First-principles data

LDA run on FeCoNi (Imm2), (010) surface, 5.2 Å film finished: magnetic moment per atom = 1.69 μ_B/atom